| compound | space group | case | functional | remark | result | lab value |
|---|---|---|---|---|---|---|
| BeZn2CdS4 | P-42m | - | hybrid DFT (HSE06) | - | calculated band gap 3.33 eV | - |
| Ni3Cu | I4/mmm | - | DFT (PBEsol) | without LO-TO splitting | highest Γ-point phonon frequency 299 cm-1 | - |
| ordered Ga0.25Al0.75Sb0.25As0.75 | Pmm2 | - | DFT (PBEsol) | - | B0 66 GPa | - |
| CsCdYF6 | P312 | - | DFT (PBEsol) | doubtful | hole effective mass mh* harmonically averaged over directions 6.107 m_e | - |
| Rb2NaTa3O9 | P-3m1 | - | HISS+SOC | - | conduction-band effective mass 0.41 m_e | - |
| Ga2Al2BSb5 | R3m | - | r2SCAN+rVV10 | - | formation energy per atom 0.00 eV/atom | - |
| LiScPtSn | F-43m | - | MVS | - | hole effective mass mh* harmonically averaged over directions 0.333 m_e | - |
| InAl3N4 | R3m | - | DD-r2SCANH | - | calculated lowest direct band-gap energy E_dir 3.128 eV | - |
| ordered In0.5Ga0.5Sb | Cm | - | rev-vdW-DF2 | doubtful: it includes the strain energy of another functional's geometry | formation energy per atom -0.07 eV/atom | - |
| MgSnO3 | P21/m | - | DFT-LDA | - | softest optical mode frequency at q = 0 (negative if unstable) 92.71 cm-1 | - |
| In4Al4NAs7 | R3m | - | PET-MAD-S 1.6 (machine-learned potential) | - | G_VRH 33.13 GPa; polycrystalline Young's modulus (Hill) 85.39 GPa; elastic constant C11 115.6 GPa; elastic constant C12 45.79 GPa; elastic constant C13 36.58 GPa; elastic constant C33 137.8 GPa | - |
| ScPt2Ga | P63/mmc | - | r2SCAN+SOC | - | DOS near EF (about ±0.2 eV) 0.529 states/eV per atom | - |
| CaY3 | P4/mmm | - | PET-OMat-S (machine-learned potential) | - | mean atomic volume 34.7 Å³ per atom | - |
| BaSnWO6 | P312 | - | DFT (r2SCAN) | without LO-TO splitting | highest Γ-point phonon frequency 781 cm-1 | - |
| Mg2LuAg | F-43m | - | optPBE-vdW | - | softest optical mode frequency at q = 0 (negative if unstable) 91.73 cm-1 | - |
| SOI2 | P21/m | - | rVV10 | - | softest optical mode frequency at q = 0 (negative if unstable) 29.54 cm-1 | - |
| VRhSb | F-43m | P = 7.5 GPa | r2SCAN+SOC | - | DOS near EF (about ±0.2 eV) 0.681 states/eV per atom; largest atomic spin magnetic moment 1.221 μ_B; maximum magnitude of the site-projected orbital moment 0.019 μ_B | - |
| Hf2NbMo3 | R-3m | - | hybrid DFT (HSE06) | - | calculated band gap 0.00 eV | - |
| TaNi5 | Cmmm | - | OFR2 | doubtful: it includes the strain energy of another functional's geometry | formation energy per atom -0.23 eV/atom | - |
| Ta2NbW3 | Cmmm | - | SOGGA11 | - | DOS near EF (about ±0.2 eV) 0.748 states/eV per atom | - |
| ordered In0.5Al0.5N | R3m | (10-10) in-plane biaxial strain of +1.6%, no out-of-plane cell relaxation | WC | - | calculated band gap 0.57 eV | In0.5Al0.5N (alloy, wurtzite, P63mc): optical gap = 2.56 eV (film, sputtered on sapphire, degenerate n-type 10^20-10^21 cm-3, Burstein-Moss shifted) |
| IrPt2Al2 | P-3m1 | - | DFT (PBEsol) | - | formation energy per atom -0.75 eV/atom | - |
| ordered In0.8Ga0.2As0.4P0.6 | R3m | - | DFT (PBEsol) | - | formation energy per atom -0.20 eV/atom | - |
| Sc3TiBi2P2 | P3m1 | - | SevenNet-l3i5 (machine-learned potential) | - | formation energy per atom -1.03 eV/atom | - |
| ordered In0.2Ga0.4Al0.4As | I-4m2 | +3% uniaxial deformation along [110] | SevenNet-0 (machine-learned potential) | without LO-TO splitting | highest Γ-point phonon frequency 322 cm-1 | - |
| Ti2V2NiZn | I-4m2 | - | BEEF-vdW | - | mean atomic volume 14.4 Å³ per atom | - |
| Mg2Sc3Ag | P4/mmm | - | vdW-DF2 | - | DOS near EF (about ±0.2 eV) 1.161 states/eV per atom | - |
| Zr2PdSi2 | Immm | - | hybrid DFT (HSE06) | - | DOS near EF (about ±0.2 eV) 0.451 states/eV per atom | - |
| ordered Ba0.5Ca0.5I0.25Br1.75 | Cm | - | HSE06+D3(BJ) | - | calculated lowest direct band-gap energy E_dir 4.750 eV; hole effective mass mh* harmonically averaged over directions 1.117 m_e; G_VRH 7.39 GPa; polycrystalline Young's modulus (Hill) 19.16 GPa; ν_VRH 0.297 | - |
| KNa2PO3S | Cm | - | r2SCAN+D3(BJ) | - | conduction-band effective mass 0.43 m_e | - |
| Pb3GeS4 | Amm2 | lattice fixed to that of Pb3SnS4 | DFT (r2SCAN) | - | softest optical mode frequency at q = 0 (negative if unstable) -128.2 cm-1; mean clamped-ion dielectric constant 11.80; n∞ (orientational average) 3.435 | - |
| Cd2SnSiAs4 | I-4 | - | DFT (PBEsol) | - | softest optical mode frequency at q = 0 (negative if unstable) 42.03 cm-1 | - |